Simulation summary

bare Ru(0001) slab, C atom (bonded to H and 2 C, and to 2 Ru of the surface; one of 3 alike) of intact adsorbed Mo(C6H6)2, surface concentration Γ = 0.99 nm⁻² by RPBE ΔSCF on r²SCAN+rVV10 geometries (remark: not checked against measurements; partly dissociated, with a bond stretched by over 18%; at best metastable, as a reacted form is lower) => core-level C 1s binding-energy shift (relative to C bonded to H, 2 C and Mo in gaseous Mo(C6H6)2, after adding the adsorbate-free surface's work function) -0.22 eV